Relaxed structures from a DFT study of Y at the Σ5 (210)[001] symmetric tilt grain boundary in bcc Mo

They can include metastable forms and reference structures, such as a clean host or a free molecule. Learned potentials proposed many of the starting structures, and made any amorphous part.

A periodic cell (Mo145Y), relaxed in r2SCAN with the first 21 atoms held:
146
Lattice="12.6031 0 0 0 7.0453 0 0 0 26.1918" pbc="T T T"
Mo 9.452 1.679 0
Mo 4.401 1.765 0.131
Mo 6.965 1.769 0.29
Mo 2.405 4.184 1.033
Mo 5.536 4.225 1.046
Mo 8.645 4.182 1.039
Mo 11.814 4.15 1.012
Mo 0.781 6.439 1.406
Mo 10.29 6.401 1.434
Mo 7.126 6.347 1.508
Mo 3.927 6.376 1.476
Mo 11.779 6.347 24.684
Mo 2.375 6.376 24.716
Mo 5.52 6.439 24.786
Mo 8.614 6.401 24.758
Mo 0.765 4.225 25.146
Mo 3.897 4.184 25.158
Mo 7.091 4.15 25.18
Mo 10.26 4.182 25.152
Mo 11.94 1.769 25.902
Mo 1.901 1.765 26.061
Mo 11.82 1.424 2.277
Mo 2.428 1.411 2.366
Mo 8.666 1.395 2.446
Mo 5.533 1.392 2.478
Mo 0.813 3.53 3.027
Mo 10.246 3.531 3.038
Mo 3.975 3.539 3.058
Mo 7.098 3.531 3.076
Mo 2.374 5.672 3.7
Mo 5.53 5.66 3.722
Mo 8.691 5.662 3.719
Mo 11.839 5.674 3.665
Mo 0.801 0.7 4.403
Mo 3.945 0.701 4.431
Mo 7.11 0.698 4.444
Mo 10.274 0.695 4.419
Mo 2.372 2.84 5.135
Mo 11.834 2.843 5.122
Mo 5.527 2.848 5.169
Mo 8.689 2.837 5.157
Mo 0.8 4.941 5.808
Mo 3.945 4.949 5.827
Mo 7.112 4.949 5.837
Mo 10.267 4.941 5.814
Mo 2.359 0.012 6.542
Mo 5.524 0.015 6.539
Mo 11.835 0.007 6.518
Mo 8.704 0.012 6.552
Mo 0.799 2.122 7.22
Mo 3.943 2.119 7.246
Mo 7.111 2.117 7.246
Mo 10.265 2.121 7.225
Mo 2.38 4.234 7.924
Mo 5.529 4.233 7.915
Mo 8.683 4.233 7.924
Mo 11.835 4.239 7.956
Mo 0.824 6.372 8.626
Mo 3.959 6.364 8.641
Mo 7.099 6.367 8.641
Mo 10.244 6.374 8.629
Mo 2.37 1.42 9.369
Mo 5.525 1.417 9.359
Mo 8.683 1.425 9.366
Mo 11.831 1.39 9.351
Mo 0.844 3.48 9.99
Mo 3.978 3.533 10.016
Mo 7.077 3.543 10.011
Mo 10.208 3.495 9.997
Mo 5.525 5.673 10.618
Mo 2.454 5.673 10.708
Mo 8.634 5.68 10.673
Y 11.856 5.683 10.99
Mo 3.959 0.697 11.619
Mo 7.066 0.719 11.594
Mo 0.924 0.799 11.701
Mo 10.126 0.787 11.67
Mo 11.791 2.771 12.055
Mo 2.411 2.885 12.058
Mo 5.526 2.867 12.066
Mo 8.619 2.867 12.06
Mo 6.908 5.335 12.858
Mo 4.34 5.344 12.971
Mo 1.86 5.292 13.229
Mo 9.372 5.302 13.17
Mo 11.885 5.022 13.642
Mo 3.908 2.906 14.143
Mo 7.085 2.93 14.136
Mo 0.77 2.787 14.163
Mo 10.242 2.792 14.167
Mo 5.516 0.624 14.535
Mo 11.778 0.682 14.537
Mo 2.396 0.679 14.571
Mo 8.602 0.657 14.559
Mo 7.093 5.637 15.423
Mo 3.877 5.647 15.484
Mo 10.224 5.646 15.583
Mo 0.781 5.656 15.593
Mo 2.329 3.51 16.177
Mo 5.492 3.524 16.16
Mo 8.658 3.512 16.171
Mo 11.803 3.476 16.224
Mo 0.771 1.383 16.833
Mo 3.931 1.387 16.811
Mo 7.065 1.382 16.796
Mo 10.213 1.376 16.834
Mo 8.627 6.35 17.55
Mo 5.499 6.351 17.534
Mo 11.795 6.348 17.563
Mo 2.363 6.353 17.551
Mo 0.775 4.204 18.28
Mo 3.929 4.215 18.258
Mo 7.068 4.214 18.255
Mo 10.213 4.206 18.279
Mo 2.355 2.104 18.947
Mo 5.498 2.109 18.944
Mo 8.634 2.105 18.947
Mo 11.792 2.092 18.963
Mo 3.935 0 19.654
Mo 7.062 0 19.661
Mo 0.779 7.042 19.657
Mo 10.202 7.041 19.662
Mo 2.357 4.938 20.367
Mo 5.5 4.935 20.373
Mo 8.635 4.934 20.375
Mo 11.794 4.938 20.359
Mo 0.772 2.832 21.029
Mo 10.21 2.829 21.041
Mo 3.927 2.831 21.053
Mo 7.064 2.832 21.07
Mo 2.357 0.693 21.759
Mo 5.499 0.696 21.783
Mo 8.629 0.692 21.773
Mo 11.793 0.687 21.75
Mo 0.774 5.651 22.471
Mo 3.928 5.664 22.494
Mo 7.065 5.67 22.521
Mo 10.213 5.652 22.482
Mo 2.331 3.531 23.134
Mo 11.81 3.522 23.116
Mo 5.491 3.53 23.16
Mo 8.658 3.527 23.152
Mo 0.769 1.383 23.72
Mo 10.235 1.393 23.747
Mo 3.875 1.406 23.825
Mo 7.079 1.421 23.917

A slab (Mo145Y), relaxed in r2SCAN with the first 21 atoms held:
146
Lattice="12.6031 0 0 0 7.0453 0 0 0 38.36" pbc="T T F"
Mo 2.376 6.385 17.696
Mo 5.518 6.445 17.735
Mo 8.611 6.407 17.716
Mo 11.773 6.369 17.674
Mo 0.765 4.234 18.107
Mo 3.894 4.19 18.112
Mo 7.087 4.167 18.13
Mo 10.257 4.192 18.113
Mo 11.947 1.785 18.876
Mo 1.913 1.766 19.008
Mo 9.458 1.677 19.153
Mo 4.397 1.759 19.28
Mo 6.964 1.787 19.431
Mo 2.398 4.194 20.187
Mo 5.528 4.236 20.19
Mo 8.638 4.195 20.188
Mo 11.805 4.174 20.171
Mo 0.776 6.447 20.563
Mo 3.915 6.391 20.597
Mo 7.118 6.372 20.633
Mo 10.282 6.41 20.575
Mo 5.481 4.863 6.5
Mo 8.651 4.861 6.497
Mo 0.768 2.693 7.139
Mo 3.972 2.865 7.113
Mo 7.067 2.87 7.06
Mo 10.162 2.868 7.109
Mo 2.329 0.792 7.703
Mo 5.486 0.786 7.721
Mo 8.65 0.786 7.717
Mo 11.809 0.793 7.7
Mo 7.067 5.639 8.32
Mo 3.933 5.657 8.335
Mo 10.203 5.659 8.33
Mo 0.767 5.75 8.42
Mo 2.341 3.553 9.048
Mo 11.796 3.554 9.044
Mo 5.494 3.53 9.12
Mo 8.642 3.53 9.116
Mo 0.768 1.428 9.794
Mo 3.904 1.416 9.778
Mo 7.067 1.398 9.782
Mo 10.232 1.417 9.771
Mo 2.332 6.349 10.459
Mo 5.479 6.35 10.503
Mo 8.656 6.35 10.497
Mo 11.806 6.35 10.455
Mo 0.767 4.24 11.177
Mo 3.912 4.248 11.189
Mo 10.224 4.249 11.18
Mo 7.067 4.25 11.216
Mo 2.347 2.128 11.891
Mo 5.497 2.128 11.915
Mo 8.637 2.128 11.91
Mo 11.792 2.127 11.886
Mo 0.77 0.018 12.575
Mo 3.926 0.021 12.604
Mo 7.066 0.027 12.628
Mo 10.209 0.02 12.59
Mo 2.347 4.964 13.306
Mo 5.496 4.954 13.329
Mo 8.637 4.955 13.322
Mo 11.793 4.964 13.296
Mo 0.768 2.857 13.96
Mo 3.921 2.855 13.999
Mo 7.067 2.85 14.026
Mo 10.214 2.857 13.978
Mo 2.351 0.713 14.714
Mo 5.496 0.711 14.736
Mo 8.633 0.708 14.725
Mo 11.792 0.712 14.699
Mo 0.769 5.675 15.411
Mo 3.923 5.681 15.441
Mo 10.214 5.675 15.427
Mo 7.065 5.685 15.47
Mo 5.485 3.545 16.111
Mo 8.66 3.547 16.102
Mo 2.324 3.555 16.085
Mo 11.808 3.55 16.071
Mo 0.764 1.406 16.666
Mo 10.239 1.411 16.7
Mo 3.874 1.421 16.77
Mo 7.082 1.432 16.865
Mo 11.809 1.436 21.441
Mo 2.417 1.422 21.522
Mo 5.529 1.408 21.631
Mo 8.658 1.414 21.604
Mo 0.803 3.543 22.18
Mo 7.088 3.546 22.226
Mo 3.967 3.558 22.219
Mo 10.235 3.554 22.203
Mo 11.83 5.687 22.835
Mo 2.368 5.682 22.859
Mo 5.523 5.675 22.883
Mo 8.679 5.677 22.871
Mo 0.796 0.716 23.568
Mo 3.94 0.71 23.581
Mo 7.102 0.714 23.606
Mo 10.263 0.708 23.569
Mo 2.37 2.854 24.296
Mo 5.525 2.861 24.335
Mo 8.678 2.858 24.321
Mo 11.829 2.853 24.278
Mo 0.795 4.95 24.961
Mo 3.943 4.966 25.004
Mo 7.102 4.958 24.992
Mo 10.257 4.962 24.993
Mo 2.363 0.024 25.695
Mo 5.522 0.022 25.714
Mo 8.683 0.021 25.707
Mo 11.834 0.024 25.68
Mo 0.798 2.147 26.406
Mo 3.942 2.116 26.396
Mo 7.102 2.128 26.416
Mo 10.258 2.115 26.39
Mo 2.368 4.249 27.102
Mo 5.525 4.245 27.119
Mo 8.678 4.244 27.112
Mo 11.831 4.248 27.095
Mo 7.101 6.336 27.828
Mo 0.797 6.352 27.771
Mo 3.948 6.354 27.847
Mo 10.252 6.353 27.84
Mo 2.371 1.427 28.521
Mo 5.53 1.42 28.529
Mo 8.674 1.419 28.524
Mo 11.829 1.426 28.516
Mo 3.951 3.522 29.175
Mo 10.249 3.521 29.17
Mo 7.101 3.562 29.24
Mo 0.799 3.59 29.266
Mo 2.398 5.666 29.945
Mo 5.544 5.671 29.949
Mo 8.658 5.671 29.946
Mo 11.803 5.665 29.941
Mo 0.799 0.747 30.536
Mo 3.955 0.843 30.638
Mo 7.1 0.766 30.559
Mo 10.246 0.841 30.633
Mo 5.508 2.814 31.214
Mo 8.694 2.811 31.211
Mo 2.38 2.823 31.266
Mo 11.821 2.821 31.263
Mo 3.929 4.813 31.767
Mo 10.272 4.813 31.762
Y 0.796 5.19 32.459

A slab (Mo145Y), relaxed in r2SCAN with the first 21 atoms held:
146
Lattice="12.6031 0 0 0 7.0453 0 0 0 38.36" pbc="T T F"
Mo 2.376 6.385 17.696
Mo 5.518 6.445 17.735
Mo 8.611 6.407 17.716
Mo 11.773 6.369 17.674
Mo 0.765 4.234 18.107
Mo 3.894 4.19 18.112
Mo 7.087 4.167 18.13
Mo 10.257 4.192 18.113
Mo 11.947 1.785 18.876
Mo 1.913 1.766 19.008
Mo 9.458 1.677 19.153
Mo 4.397 1.759 19.28
Mo 6.964 1.787 19.431
Mo 2.398 4.194 20.187
Mo 5.528 4.236 20.19
Mo 8.638 4.195 20.188
Mo 11.805 4.174 20.171
Mo 0.776 6.447 20.563
Mo 3.915 6.391 20.597
Mo 7.118 6.372 20.633
Mo 10.282 6.41 20.575
Mo 5.483 4.847 6.497
Mo 8.648 4.846 6.494
Y 0.768 3.087 6.55
Mo 7.067 2.856 7.049
Mo 3.993 2.831 7.148
Mo 10.141 2.833 7.144
Mo 2.396 0.72 7.735
Mo 11.74 0.721 7.732
Mo 5.525 0.764 7.708
Mo 8.61 0.763 7.703
Mo 7.067 5.623 8.335
Mo 3.921 5.677 8.312
Mo 10.215 5.679 8.308
Mo 0.767 5.756 8.446
Mo 5.505 3.506 9.124
Mo 8.63 3.506 9.119
Mo 2.357 3.578 9.075
Mo 11.78 3.579 9.07
Mo 0.767 1.483 9.696
Mo 3.901 1.399 9.786
Mo 7.067 1.396 9.79
Mo 10.234 1.4 9.78
Mo 5.475 6.341 10.502
Mo 8.659 6.341 10.496
Mo 2.328 6.362 10.482
Mo 11.809 6.363 10.479
Mo 0.767 4.25 11.178
Mo 3.9 4.248 11.177
Mo 7.067 4.245 11.223
Mo 10.236 4.249 11.168
Mo 2.342 2.127 11.89
Mo 5.495 2.12 11.92
Mo 8.638 2.119 11.915
Mo 11.796 2.126 11.884
Mo 0.769 0.032 12.562
Mo 3.925 0.015 12.603
Mo 7.065 0.026 12.627
Mo 10.208 0.014 12.59
Mo 2.344 4.96 13.306
Mo 5.496 4.95 13.337
Mo 8.637 4.951 13.33
Mo 11.795 4.96 13.296
Mo 7.066 2.844 14.028
Mo 0.768 2.86 13.957
Mo 3.919 2.854 13.989
Mo 10.216 2.856 13.969
Mo 2.351 0.712 14.714
Mo 5.497 0.708 14.741
Mo 8.631 0.705 14.729
Mo 11.792 0.712 14.699
Mo 0.769 5.678 15.407
Mo 3.924 5.679 15.442
Mo 10.213 5.673 15.428
Mo 7.065 5.68 15.464
Mo 5.487 3.541 16.119
Mo 8.659 3.543 16.109
Mo 2.323 3.556 16.085
Mo 11.809 3.552 16.071
Mo 0.764 1.407 16.666
Mo 10.241 1.412 16.698
Mo 3.873 1.422 16.767
Mo 7.083 1.427 16.861
Mo 11.807 1.436 21.444
Mo 2.417 1.424 21.524
Mo 5.528 1.41 21.632
Mo 8.655 1.415 21.605
Mo 0.802 3.544 22.18
Mo 3.968 3.558 22.211
Mo 7.088 3.551 22.226
Mo 10.233 3.553 22.195
Mo 11.829 5.688 22.835
Mo 2.368 5.684 22.859
Mo 5.521 5.678 22.888
Mo 8.68 5.68 22.877
Mo 0.795 0.713 23.564
Mo 3.939 0.714 23.581
Mo 7.102 0.716 23.604
Mo 10.263 0.711 23.569
Mo 2.369 2.857 24.297
Mo 5.522 2.865 24.341
Mo 8.679 2.861 24.326
Mo 11.828 2.856 24.279
Mo 0.795 4.949 24.959
Mo 3.942 4.965 24.992
Mo 7.101 4.963 24.992
Mo 10.257 4.96 24.981
Mo 2.364 0.031 25.695
Mo 5.521 0.028 25.722
Mo 8.682 0.027 25.714
Mo 11.832 0.031 25.681
Mo 0.796 2.137 26.387
Mo 3.942 2.126 26.401
Mo 7.101 2.134 26.417
Mo 10.257 2.125 26.395
Mo 2.371 4.256 27.1
Mo 5.529 4.256 27.125
Mo 8.672 4.255 27.118
Mo 11.826 4.255 27.092
Mo 0.796 6.35 27.771
Mo 7.1 6.348 27.823
Mo 3.958 6.354 27.829
Mo 10.241 6.352 27.822
Mo 2.376 1.411 28.536
Mo 5.535 1.428 28.535
Mo 8.666 1.427 28.53
Mo 11.822 1.41 28.531
Mo 0.798 3.535 29.182
Mo 3.951 3.529 29.197
Mo 10.248 3.529 29.192
Mo 7.1 3.571 29.246
Mo 2.378 5.658 29.972
Mo 5.527 5.701 29.957
Mo 8.673 5.7 29.953
Mo 11.82 5.657 29.968
Mo 0.797 0.773 30.572
Mo 3.967 0.807 30.61
Mo 7.1 0.77 30.575
Mo 10.231 0.806 30.605
Mo 5.474 2.876 31.192
Mo 8.726 2.875 31.19
Mo 2.351 2.887 31.272
Mo 11.846 2.884 31.269
Mo 3.909 4.895 31.801
Mo 10.29 4.896 31.797
Mo 0.795 4.78 31.854

A slab (Mo145Y), relaxed in r2SCAN with the first 21 atoms held:
146
Lattice="12.6031 0 0 0 7.0453 0 0 0 38.36" pbc="T T F"
Mo 2.376 6.385 17.696
Mo 5.518 6.445 17.735
Mo 8.611 6.407 17.716
Mo 11.773 6.369 17.674
Mo 0.765 4.234 18.107
Mo 3.894 4.19 18.112
Mo 7.087 4.167 18.13
Mo 10.257 4.192 18.113
Mo 11.947 1.785 18.876
Mo 1.913 1.766 19.008
Mo 9.458 1.677 19.153
Mo 4.397 1.759 19.28
Mo 6.964 1.787 19.431
Mo 2.398 4.194 20.187
Mo 5.528 4.236 20.19
Mo 8.638 4.195 20.188
Mo 11.805 4.174 20.171
Mo 0.776 6.447 20.563
Mo 3.915 6.391 20.597
Mo 7.118 6.372 20.633
Mo 10.282 6.41 20.575
Mo 5.481 4.866 6.5
Mo 8.65 4.864 6.497
Mo 0.768 2.696 7.139
Mo 3.972 2.869 7.113
Mo 7.067 2.873 7.059
Mo 10.162 2.871 7.109
Mo 2.329 0.795 7.702
Mo 5.486 0.789 7.721
Mo 8.65 0.789 7.716
Mo 11.809 0.796 7.699
Mo 7.067 5.641 8.319
Mo 3.933 5.66 8.335
Mo 10.203 5.662 8.33
Mo 0.767 5.753 8.42
Mo 2.341 3.555 9.048
Mo 11.796 3.557 9.044
Mo 5.494 3.533 9.12
Mo 8.642 3.532 9.115
Mo 0.768 1.43 9.794
Mo 3.904 1.419 9.777
Mo 7.067 1.401 9.781
Mo 10.232 1.419 9.771
Mo 2.332 6.352 10.459
Mo 5.479 6.352 10.502
Mo 8.656 6.352 10.497
Mo 11.806 6.352 10.455
Mo 0.768 4.242 11.176
Mo 3.912 4.25 11.189
Mo 7.067 4.253 11.215
Mo 10.224 4.251 11.179
Mo 2.347 2.13 11.891
Mo 5.497 2.13 11.914
Mo 8.637 2.13 11.909
Mo 11.792 2.129 11.885
Mo 0.77 0.019 12.575
Mo 3.926 0.023 12.603
Mo 7.066 0.028 12.628
Mo 10.209 0.022 12.59
Mo 2.347 4.965 13.305
Mo 5.496 4.955 13.329
Mo 8.637 4.957 13.322
Mo 11.793 4.966 13.295
Mo 0.768 2.858 13.96
Mo 3.921 2.856 13.998
Mo 7.067 2.852 14.026
Mo 10.214 2.858 13.978
Mo 2.351 0.714 14.714
Mo 5.496 0.712 14.736
Mo 8.633 0.709 14.724
Mo 11.792 0.713 14.699
Mo 0.769 5.676 15.411
Mo 3.923 5.681 15.441
Mo 10.214 5.676 15.427
Mo 7.066 5.686 15.47
Mo 5.486 3.545 16.111
Mo 8.659 3.547 16.102
Mo 2.324 3.555 16.085
Mo 11.808 3.551 16.071
Mo 0.764 1.406 16.666
Mo 10.239 1.412 16.699
Mo 3.875 1.421 16.77
Mo 7.083 1.432 16.865
Mo 11.81 1.438 21.442
Mo 2.417 1.424 21.522
Mo 5.529 1.409 21.631
Mo 8.659 1.415 21.603
Mo 0.803 3.548 22.188
Mo 3.969 3.557 22.215
Mo 7.09 3.552 22.23
Mo 10.236 3.554 22.195
Mo 11.832 5.69 22.835
Mo 2.371 5.684 22.853
Mo 5.522 5.679 22.881
Mo 8.682 5.681 22.876
Mo 0.797 0.715 23.564
Mo 3.942 0.715 23.585
Mo 7.103 0.717 23.602
Mo 10.265 0.716 23.572
Mo 2.372 2.859 24.294
Mo 5.524 2.867 24.333
Mo 8.682 2.859 24.323
Mo 11.83 2.858 24.28
Mo 0.797 4.958 24.972
Mo 3.947 4.967 24.992
Mo 7.106 4.967 25
Mo 10.26 4.964 24.982
Mo 2.37 0.031 25.689
Mo 5.525 0.028 25.711
Mo 8.69 0.025 25.713
Mo 11.835 0.028 25.684
Mo 0.8 2.135 26.39
Mo 3.946 2.129 26.397
Mo 7.108 2.133 26.413
Mo 10.26 2.139 26.407
Mo 2.371 4.255 27.097
Mo 5.534 4.255 27.121
Mo 8.683 4.252 27.11
Mo 11.823 4.253 27.104
Mo 0.788 6.354 27.797
Mo 3.958 6.353 27.829
Mo 7.116 6.354 27.827
Mo 10.252 6.359 27.812
Mo 2.374 1.414 28.532
Mo 5.541 1.425 28.525
Mo 8.678 1.439 28.504
Mo 11.825 1.436 28.521
Mo 0.808 3.538 29.175
Mo 3.954 3.534 29.187
Mo 7.098 3.559 29.239
Mo 10.249 3.578 29.275
Mo 8.646 5.718 29.887
Mo 2.41 5.655 29.972
Mo 5.527 5.676 29.966
Mo 11.861 5.674 29.951
Mo 0.804 0.809 30.588
Mo 3.977 0.81 30.598
Mo 7.111 0.776 30.589
Mo 10.253 0.786 30.572
Mo 8.672 2.714 31.18
Mo 5.49 2.863 31.195
Mo 11.861 2.839 31.277
Mo 2.385 2.872 31.261
Mo 0.786 4.782 31.815
Mo 3.94 4.88 31.799
Y 10.178 5.162 32.352

A slab (Mo145Y), relaxed in r2SCAN with the first 21 atoms held:
146
Lattice="12.6031 0 0 0 7.0453 0 0 0 38.36" pbc="T T F"
Mo 2.376 6.385 17.696
Mo 5.518 6.445 17.735
Mo 8.611 6.407 17.716
Mo 11.773 6.369 17.674
Mo 0.765 4.234 18.107
Mo 3.894 4.19 18.112
Mo 7.087 4.167 18.13
Mo 10.257 4.192 18.113
Mo 11.947 1.785 18.876
Mo 1.913 1.766 19.008
Mo 9.458 1.677 19.153
Mo 4.397 1.759 19.28
Mo 6.964 1.787 19.431
Mo 2.398 4.194 20.187
Mo 5.528 4.236 20.19
Mo 8.638 4.195 20.188
Mo 11.805 4.174 20.171
Mo 0.776 6.447 20.563
Mo 3.915 6.391 20.597
Mo 7.118 6.372 20.633
Mo 10.282 6.41 20.575
Mo 5.481 4.862 6.5
Mo 8.65 4.86 6.497
Mo 0.768 2.692 7.139
Mo 3.972 2.865 7.113
Mo 7.067 2.869 7.06
Mo 10.162 2.867 7.109
Mo 2.328 0.792 7.703
Mo 5.485 0.786 7.721
Mo 8.65 0.785 7.716
Mo 11.809 0.793 7.7
Mo 7.067 5.638 8.32
Mo 3.933 5.657 8.335
Mo 10.203 5.658 8.33
Mo 0.767 5.749 8.42
Mo 2.341 3.552 9.048
Mo 11.796 3.554 9.044
Mo 5.493 3.53 9.12
Mo 8.642 3.529 9.116
Mo 0.767 1.427 9.794
Mo 3.904 1.416 9.778
Mo 7.067 1.397 9.782
Mo 10.232 1.416 9.771
Mo 2.331 6.349 10.459
Mo 5.479 6.349 10.503
Mo 8.656 6.349 10.497
Mo 11.806 6.349 10.455
Mo 0.767 4.24 11.177
Mo 3.912 4.248 11.189
Mo 7.067 4.25 11.216
Mo 10.224 4.248 11.18
Mo 2.346 2.128 11.891
Mo 5.497 2.128 11.914
Mo 8.637 2.127 11.91
Mo 11.792 2.127 11.886
Mo 0.77 0.017 12.575
Mo 3.926 0.021 12.603
Mo 7.065 0.026 12.628
Mo 10.208 0.02 12.59
Mo 2.346 4.963 13.305
Mo 5.496 4.954 13.329
Mo 8.637 4.954 13.322
Mo 11.793 4.964 13.295
Mo 7.066 2.85 14.026
Mo 0.768 2.857 13.961
Mo 3.92 2.855 13.999
Mo 10.214 2.856 13.978
Mo 2.351 0.712 14.714
Mo 5.496 0.711 14.736
Mo 8.633 0.708 14.724
Mo 11.792 0.712 14.699
Mo 0.769 5.675 15.411
Mo 3.923 5.681 15.441
Mo 10.214 5.675 15.427
Mo 7.065 5.685 15.47
Mo 5.486 3.545 16.112
Mo 8.659 3.547 16.103
Mo 2.324 3.555 16.085
Mo 11.807 3.55 16.071
Mo 0.764 1.406 16.667
Mo 10.239 1.411 16.7
Mo 3.874 1.421 16.77
Mo 7.082 1.432 16.865
Mo 11.81 1.435 21.445
Mo 2.415 1.422 21.525
Mo 5.526 1.406 21.627
Mo 8.658 1.411 21.6
Mo 0.803 3.542 22.186
Mo 7.088 3.549 22.228
Mo 10.235 3.549 22.196
Mo 3.967 3.554 22.213
Mo 11.83 5.684 22.837
Mo 2.367 5.68 22.862
Mo 5.52 5.677 22.882
Mo 8.681 5.678 22.87
Mo 0.795 0.708 23.57
Mo 3.937 0.714 23.59
Mo 7.102 0.713 23.597
Mo 10.267 0.712 23.578
Mo 2.367 2.848 24.303
Mo 11.831 2.847 24.284
Mo 5.521 2.861 24.33
Mo 8.68 2.856 24.315
Mo 0.795 4.948 24.976
Mo 3.94 4.958 24.991
Mo 7.101 4.968 24.987
Mo 10.259 4.954 24.98
Mo 2.359 0.02 25.708
Mo 5.518 0.023 25.71
Mo 8.686 0.022 25.702
Mo 11.836 0.021 25.693
Mo 0.796 2.126 26.402
Mo 3.93 2.124 26.411
Mo 7.102 2.138 26.401
Mo 10.268 2.123 26.404
Mo 2.361 4.245 27.095
Mo 11.837 4.244 27.087
Mo 5.522 4.253 27.11
Mo 8.68 4.252 27.103
Mo 0.797 6.36 27.837
Mo 3.958 6.354 27.812
Mo 7.101 6.357 27.803
Mo 10.242 6.352 27.804
Mo 5.541 1.425 28.52
Mo 8.662 1.424 28.515
Mo 2.387 1.415 28.561
Mo 11.813 1.415 28.555
Mo 0.799 3.482 29.207
Mo 3.96 3.551 29.191
Mo 7.1 3.579 29.219
Mo 10.24 3.551 29.185
Mo 2.419 5.61 29.916
Mo 11.782 5.609 29.912
Mo 5.549 5.701 29.935
Mo 8.651 5.7 29.93
Mo 4.011 0.819 30.584
Mo 7.1 0.769 30.554
Mo 10.189 0.818 30.577
Mo 5.531 2.876 31.185
Mo 8.67 2.875 31.182
Y 0.797 0.634 31.309
Mo 2.493 2.986 31.34
Mo 11.705 2.985 31.337
Mo 3.904 4.924 31.805
Mo 10.298 4.925 31.8
Mo 0.796 4.625 31.919
